First-principles data

ordered PtAl₀.₇₅Ga₀.₂₅Ge (P4̄3m) by AM05 (remark: doubtful) -> density of states N(E) averaged over approximately EF ± 0.4 eV 0.305 states/eV per atom
ordered SnS₀.₂Se₀.₈ (I4/mmm) by r²SCAN (remark: without LO-TO splitting) -> highest-frequency Γ mode without LO–TO splitting 174 1/cm
TaInS₂ (P6̄m2), +2.4% uniaxial strain along [0001], other dimensions held by r²SCAN -> mean NN distance 2.588 Å, minimum first-shell distance around In 2.944 Å, longest In bond length in the first coordination shell 2.944 Å
Ga₃PSb₂ (P3m1), at 1 GPa by r²SCAN -> relative change in volume ΔV/V0 -1.583 %
ordered Mg₀.₂₅Cd₀.₂₅Zn₀.₅Te (P4̄m2) by mTASK -> electron effective mass m* 0.18 m₀
CoAl₂ (Fm3̄m) by DFT-LDA -> compression modulus 132 GPa
MgGa2SeSTe2 (P1) by r²SCAN -> hole effective mass mh* harmonically averaged over directions 0.371 m₀, highest zone-center phonon frequency of the computed cell 324.4 1/cm, enthalpy of mixing ΔH_mix from the C2 end members MgGa₂S₂Te₂ and MgGa₂Se₂Te₂ 0.711 meV per atom
ordered PbSi₀.₅Ge₁.₅ (Cm) by DFT-LDA -> density of states N(E) averaged over approximately EF ± 0.2 eV 0.062 states/eV per atom
ordered NaAlS₁.₅Se₀.₅ (C2) by GGA-PBEsol -> average volume per atom 23.1 Å^3/atom
W₃SnSe₄Te₄ (Pmm2), on the lattice of W3VSe4Te4 by rVV10 -> lowest zone-center optical phonon frequency (negative if imaginary) 14.96 1/cm
ordered Mg₀.₅Zn₀.₅Se (R3m), at 3 GPa by r²SCAN -> relative change in volume ΔV/V0 -4.677 %
In2BNSb2 (Cm) by DFT-LDA -> average volume per atom 21.3 Å^3/atom
CsMgAgS₂ (Cmme), +3% biaxial strain in the (010) plane, other dimensions held by HSE -> mean NN distance 2.659 Å, minimum first-shell distance around S 2.388 Å, longest S bond length in the first coordination shell 2.486 Å
InGeAsS (P3m1) by r²SCAN+D3(BJ) (remark: without LO-TO splitting) -> highest-frequency Γ mode without LO–TO splitting 299 1/cm
ordered LaAgSb₀.₅P₀.₅ (P6̄m2) by GGA-PBEsol -> Debye temperature from elastic constants 259.5 K
Nb₁₀FeRe (I4/mmm) by GGA-PBEsol -> density of states N(E) averaged over approximately EF ± 0.4 eV 0.940 states/eV per atom, spin polarization P close to the Fermi level 3.13 %, VRH shear modulus G 55.47 GPa, Young's modulus (Voigt–Reuss–Hill average) 152.1 GPa, C11 274.3 GPa, C12 180.2 GPa
TiAlCo₂ (P4/mmm) by EAM (force field) -> average volume per atom 13.9 Å^3/atom
BaAg2SiSe4 (I-42m), +1.5% biaxial strain in the (001) plane, other dimensions held by HISS -> lowest zone-center optical phonon frequency (negative if imaginary) 22.18 1/cm
NaLiMg2I6 (Cm) by GGA-PBEsol (remark: without LO-TO splitting) -> highest-frequency Γ mode without LO–TO splitting 285 1/cm
InGeTe₂ (R3̄m), -0.5% uniaxial strain along [1-100] by DFT-LDA -> calculated bandgap energy 0.00 eV
PdNiSn₄ (P4/mmm) by r²SCAN+rVV10 -> average volume per atom 21.1 Å^3/atom
SrMgAgZn (R3m) by r²SCAN -> intrinsic resistivity at 300 K 14.9 μΩ-cm
Ga3Al2N3P2 (R3m) by PET-OMAD-S (machine-learned potential) -> C44 61.53 GPa, Poisson's ratio (Voigt–Reuss–Hill average) 0.287, calculated Vickers hardness (empirical relation) 9.107 GPa, longitudinal wave velocity of the polycrystalline aggregate 6.880 km/s, polycrystalline shear wave velocity 3.757 km/s, Debye temperature from elastic constants 514.4 K
GaAl3P2As2 (Amm2), at 2 GPa by r²SCAN -> lattice parameter a 3.909 Å, cell parameter along the b axis 7.816 Å, c lattice constant 11.05 Å, density 3.565 g cm⁻³, mean NN distance 2.379 Å, minimum first-shell distance around Ga 2.370 Å